Crystal; Symmetry; Theory; Result
orthorhombic CdRb2CsF5; Immm; DFT-r2SCAN; mean atomic volume 20.9 Å³/atom
Cs4Ce3YS8; R-3m; r²SCAN+rVV10; mean atomic volume 30.8 Å³/atom
LiAgIrF6; C2/c; DFT-r2SCAN; E_f -1.93 eV per atom
monoclinic BaSi7N10; Pc; DFT-r2SCAN; "ratio of bulk modulus to shear modulus 1.58; longitudinal speed of sound 9.40 km/s; shear sound velocity 5.51 km/s; average sound velocity 6.11 km/s; Debye temperature 798 K; minimal lattice thermal conductivity (k_min) 2.2 W/(m·K)"